DFT results

Task: estimate the HSE result for N on C's site near the interface of SiO2 on the polar faces of 4H-SiC (3.9 Å into the 4H-SiC from interface 1, the Si face, (0001), of 4H-SiC against SiO2, at a site bonded to 4 Si) (remark: one site in one model; a charge may be bound only by the small cell).
Answer: net magnetic moment (spin only) in charge state 0 1 μB, shortest bond distance from the N atom, to a neighbouring Si, charge state 0 1.838 Å, IAO charge of the N atom, charge state 0 -0.99 e and maximum Hirshfeld spin moment on a single atom (Si), charge state 0 0.24 μB